DFT results

- HfRhIn<sub>5</sub> (P4/mmm): MACE-MPA-0 (machine-learned potential) volume 22.1 Å³ per atom
- Sc<sub>6</sub>AlGaO<sub>2</sub> (Fmmm), -1.5% uniaxial strain along [010]: r²SCAN volume 16.9 Å³ per atom
- HfRuGa<sub>2</sub> (Cmcm): HSE volume 16.3 Å³ per atom
- L12 Pt<sub>3</sub>Al: MEAM (force field) volume 14.5 Å³ per atom